{"formula": "Ge3Se4O2", "sg": "#1", "case": "-1.2% biaxial strain in the (010) plane", "xc": "DFT-r2SCAN", "volume [Å^3/atom]": 22.9}
{"formula": "CGe2Si5", "sg": "#121", "xc": "PET-OMAD-S (machine-learned potential)", "volume [Å^3/atom]": 17.5}